Simulation summary

Calculations on the 36 Zn atoms in amorphous ternary oxide containing indium and zinc in a mole ratio of 1 to 1 (defect-free, quenched sample 4) with r²SCAN with semicore states (remark: such values missed their lab check; a learned potential made the glass) yield a mean size of the quadrupole coupling C_Q of ⁶⁷Zn (over all) of 22.4 MHz, a mean size of the quadrupole coupling C_Q of ⁶⁷Zn (over the 32 bonded to 4 O) of 22.4 MHz and a mean size of the quadrupole coupling C_Q of ⁶⁷Zn (over the 4 bonded to 5 O) of 21.8 MHz.
With HSE06 on r²SCAN geometries, we obtain for the 24 Zn atoms in low-density amorphous InGaZnO$_{4}$ (5.24 g/cm³) (defect-free, quenched sample 8) (remark: such values missed their lab check; a learned potential made the glass) a mean size of the quadrupole coupling C_Q of ⁶⁷Zn (over all) of 26.7 MHz and a mean size of the quadrupole coupling C_Q of ⁶⁷Zn (over the 22 bonded to 4 O) of 24.1 MHz.
Calculations on the 14 Zn atoms in amorphous oxide with a metal composition of In:Ga:Zn = 2:2:1 (defect-free, quenched sample 6) with r²SCAN with semicore states (remark: such values missed their lab check; a learned potential made the glass) yield a mean size of the quadrupole coupling C_Q of ⁶⁷Zn (over all) of 20.9 MHz, a mean size of the quadrupole coupling C_Q of ⁶⁷Zn (over the 8 bonded to 4 O) of 20.6 MHz and a mean size of the quadrupole coupling C_Q of ⁶⁷Zn (over the 5 bonded to 5 O) of 22.4 MHz.
With HSE06 on r²SCAN geometries, we obtain for amorphous In-Ga-Zn oxide (In:Ga:Zn = 5:1:3) (defect-free) (remark: such values missed their lab check; a learned potential made the glass) a mean size of the quadrupole coupling C_Q of ⁶⁷Zn (highest of 4 quenched samples) of 22.5 MHz, a scatter (1σ) of the mean size of the quadrupole coupling C_Q of ⁶⁷Zn (over 4 quenched samples) of 1.1 MHz, a mean size of the quadrupole coupling C_Q of ⁷¹Ga (mean over 4 quenched samples) of 15.7 MHz, a mean size of the quadrupole coupling C_Q of ⁷¹Ga (lowest of 4 quenched samples) of 14.9 MHz, a mean size of the quadrupole coupling C_Q of ⁷¹Ga (highest of 4 quenched samples) of 17.5 MHz and a scatter (1σ) of the mean size of the quadrupole coupling C_Q of ⁷¹Ga (over 4 quenched samples) of 1.2 MHz.
With DFT-r2SCAN, we obtain for the 54 Zn atoms in amorphous In-Zn oxide (In:Zn = 1:3) (defect-free, quenched sample 3) (remark: such values missed their lab check; a learned potential made the glass) a mean size of the quadrupole coupling C_Q of ⁶⁷Zn (over all) of 21.1 MHz, a mean size of the quadrupole coupling C_Q of ⁶⁷Zn (over the 41 bonded to 4 O) of 21.3 MHz and a mean size of the quadrupole coupling C_Q of ⁶⁷Zn (over the 11 bonded to 5 O) of 15.5 MHz.
With HSE06 on r²SCAN geometries, we obtain for the 36 Zn atoms in amorphous Ga-Zn oxide (Ga:Zn = 1:1) (defect-free, quenched sample 2) (remark: such values missed their lab check; a learned potential made the glass) a mean size of the quadrupole coupling C_Q of ⁶⁷Zn (over all) of 23.1 MHz, a mean size of the quadrupole coupling C_Q of ⁶⁷Zn (over the 30 bonded to 4 O) of 22.7 MHz and a mean size of the quadrupole coupling C_Q of ⁶⁷Zn (over the 5 bonded to 5 O) of 21.4 MHz.
With DFT-r2SCAN, we obtain for an amorphous oxide with a metal composition of In:Ga:Zn = 1:1:2 (defect-free) (remark: such values missed their lab check; a learned potential made the glass) a mean size of the quadrupole coupling C_Q of ⁶⁷Zn (highest of 6 quenched samples) of 23.6 MHz, a scatter (1σ) of the mean size of the quadrupole coupling C_Q of ⁶⁷Zn (over 6 quenched samples) of 1.2 MHz, a mean size of the quadrupole coupling C_Q of ⁷¹Ga (mean over 6 quenched samples) of 15.6 MHz, a mean size of the quadrupole coupling C_Q of ⁷¹Ga (lowest of 6 quenched samples) of 13.4 MHz, a mean size of the quadrupole coupling C_Q of ⁷¹Ga (highest of 6 quenched samples) of 16.9 MHz and a scatter (1σ) of the mean size of the quadrupole coupling C_Q of ⁷¹Ga (over 6 quenched samples) of 1.3 MHz.
Calculations on the 12 Zn atoms in amorphous oxide with a metal composition of In:Ga:Zn = 3:2:1 (defect-free, quenched sample 1) with r²SCAN with semicore states (remark: such values missed their lab check; a learned potential made the glass) yield a mean size of the quadrupole coupling C_Q of ⁶⁷Zn (over all) of 21.9 MHz, a mean size of the quadrupole coupling C_Q of ⁶⁷Zn (over the 8 bonded to 4 O) of 24.0 MHz and a mean size of the quadrupole coupling C_Q of ⁶⁷Zn (over the 4 bonded to 5 O) of 17.8 MHz.
Calculations on the 12 Zn atoms in amorphous oxide with a metal composition of In:Ga:Zn = 4:1:1 (defect-free, quenched sample 4) with LAK on r²SCAN geometries (remark: such values missed their lab check; a learned potential made the glass) yield a mean size of the quadrupole coupling C_Q of ⁶⁷Zn (over all) of 22.3 MHz, a mean size of the quadrupole coupling C_Q of ⁶⁷Zn (over the 6 bonded to 4 O) of 24.1 MHz and a mean size of the quadrupole coupling C_Q of ⁶⁷Zn (over the 6 bonded to 5 O) of 20.4 MHz.
With DFT-r2SCAN, we obtain for the 48 Zn atoms in amorphous In-Zn oxide (In:Zn = 1:2) (defect-free, quenched sample 1) (remark: such values missed their lab check; a learned potential made the glass) a mean size of the quadrupole coupling C_Q of ⁶⁷Zn (over all) of 20.0 MHz, a mean size of the quadrupole coupling C_Q of ⁶⁷Zn (over the 39 bonded to 4 O) of 19.7 MHz and a mean size of the quadrupole coupling C_Q of ⁶⁷Zn (over the 8 bonded to 5 O) of 16.6 MHz.
With HSE06 on r²SCAN geometries, we obtain for the 42 Zn atoms in amorphous In-Ga-Zn oxide (In:Ga:Zn = 1:3:6) (defect-free, quenched sample 1) (remark: such values missed their lab check; a learned potential made the glass) a mean size of the quadrupole coupling C_Q of ⁶⁷Zn (over all) of 23.0 MHz, a mean size of the quadrupole coupling C_Q of ⁶⁷Zn (over the 30 bonded to 4 O) of 22.6 MHz and a mean size of the quadrupole coupling C_Q of ⁶⁷Zn (over the 10 bonded to 5 O) of 18.5 MHz.
Calculations on the 18 Zn atoms in amorphous oxide with a metal composition of In:Ga:Zn = 2:1:1 (defect-free, quenched sample 5) with HSE06 on r²SCAN geometries (remark: such values missed their lab check; a learned potential made the glass) yield a mean size of the quadrupole coupling C_Q of ⁶⁷Zn (over all) of 20.7 MHz and a mean size of the quadrupole coupling C_Q of ⁶⁷Zn (over the 16 bonded to 4 O) of 20.0 MHz.
With LAK on r²SCAN geometries, we obtain for the 24 Zn atoms in amorphous oxide with a metal composition of In:Ga:Zn = 1:3:2 (defect-free, quenched sample 5) (remark: such values missed their lab check; a learned potential made the glass) a mean size of the quadrupole coupling C_Q of ⁶⁷Zn (over all) of 22.0 MHz, a mean size of the quadrupole coupling C_Q of ⁶⁷Zn (over the 21 bonded to 4 O) of 22.3 MHz and a mean size of the quadrupole coupling C_Q of ⁶⁷Zn (over the 3 bonded to 5 O) of 19.6 MHz.
With r²SCAN with semicore states, we obtain for the 18 Zn atoms in amorphous oxide with a metal composition of In:Ga:Zn = 1:2:1 (defect-free, quenched sample 1) (remark: such values missed their lab check; a learned potential made the glass) a mean size of the quadrupole coupling C_Q of ⁶⁷Zn (over all) of 25.8 MHz, a mean size of the quadrupole coupling C_Q of ⁶⁷Zn (over the 12 bonded to 4 O) of 26.7 MHz and a mean size of the quadrupole coupling C_Q of ⁶⁷Zn (over the 6 bonded to 5 O) of 24.2 MHz.
Calculations on the 24 Zn atoms in amorphous ternary oxide containing indium and zinc in a mole ratio of 2 to 1 (defect-free, quenched sample 2) with LAK on r²SCAN geometries (remark: such values missed their lab check; a learned potential made the glass) yield a mean size of the quadrupole coupling C_Q of ⁶⁷Zn (over all) of 20.0 MHz, a mean size of the quadrupole coupling C_Q of ⁶⁷Zn (over the 21 bonded to 4 O) of 21.4 MHz and a mean size of the quadrupole coupling C_Q of ⁶⁷Zn (over the 3 bonded to 5 O) of 10.3 MHz.
With r²SCAN with semicore states, we obtain for amorphous In-Ga-Zn oxide (In:Ga:Zn = 5:1:6) (defect-free) (remark: such values missed their lab check; a learned potential made the glass) a mean size of the quadrupole coupling C_Q of ⁶⁷Zn (highest of 4 quenched samples) of 21.5 MHz, a scatter (1σ) of the mean size of the quadrupole coupling C_Q of ⁶⁷Zn (over 4 quenched samples) of 0.3 MHz, a mean size of the quadrupole coupling C_Q of ⁷¹Ga (mean over 4 quenched samples) of 19.2 MHz, a mean size of the quadrupole coupling C_Q of ⁷¹Ga (lowest of 4 quenched samples) of 17.3 MHz, a mean size of the quadrupole coupling C_Q of ⁷¹Ga (highest of 4 quenched samples) of 20.1 MHz and a scatter (1σ) of the mean size of the quadrupole coupling C_Q of ⁷¹Ga (over 4 quenched samples) of 1.3 MHz.
With r²SCAN with semicore states, we obtain for the 24 Zn atoms in amorphous oxide with a metal composition of In:Ga:Zn = 4:2:3 (defect-free, quenched sample 4) (remark: such values missed their lab check; a learned potential made the glass) a mean size of the quadrupole coupling C_Q of ⁶⁷Zn (over all) of 23.4 MHz, a mean size of the quadrupole coupling C_Q of ⁶⁷Zn (over the 20 bonded to 4 O) of 24.7 MHz and a mean size of the quadrupole coupling C_Q of ⁶⁷Zn (over the 4 bonded to 5 O) of 17.2 MHz.